Computed values

r²SCAN gives H_O in an amorphous-ZrO$_{2}$ stack between TiN(001) electrodes carrying 5.2×10¹⁴ additional O per cm² (1.9 angstrom from the electrode's outer atomic plane at interface no. 1, bonding partners 1 Ti and 2 Zr, 8.6×10¹³ per square centimetre) (remark: one site in one model) a Bader electrons gained by the electrode from the defect of 0.37, a shortest interatomic distance from the H atom to a bonded neighbor, Ti of 2.010 Å and a QTAIM atomic charge of H of -0.62 e. HSE gives Sr on Hf's site in a stack of monoclinic HfO2(010) between Mo(110) electrodes with 5.6 more O per nm² (2.9 Å from the electrode's outer plane at interface 1, at a site bonded to 7 O, 9.4×10¹³ per cm²) (remark: one site in one model) a Bader electrons gained by the electrode from the defect of -0.88 and a QTAIM atomic charge of Sr of 1.57 e. GGA-PBEsol predicts that substitutional La_Ta in the a-Ta$_{2}$O$_{5}$-based stack between TiN(001) electrodes, O excess 5.2 nm⁻² (2.9 angstrom from the electrode's outer atomic plane at interface no. 1, bonding partners 1 N and 6 O, 8.6×10¹³ per square centimetre) (remark: one site in one model) has a Bader electrons gained by the electrode from the defect of -0.48 and a QTAIM atomic charge of La of 2.12 e.